Computed values

We ran r2SCAN with HSE06 band edges on S-site N in BeS5Zn4 (I-4m2, tetragonal) (site 4f at 0 0.5 0.04) and found that its unpaired-electron count n_unp at a net charge of +1 is 0.00, its unpaired-electron count n_unp at a net charge of 0 is 1 and its unpaired-electron count n_unp at a net charge of -1 is 0.00.